Calculated properties

tetragonal Sr2MnFeO6 (P4/mmm, tetragonal) by revPBE -> magnetic moment 0.66 μ_B/atom
monoclinic Co3Ni (P2/m, monoclinic), +1.5% [001] uniaxial strain, lateral dimensions fixed by PBEsol -> magnetic moment 1.38 μ_B/atom